RbLiHgF6 in P312
functional: MS2
average DOS within approximately ±0.2 eV of the Fermi level: 1.099 states/eV per atom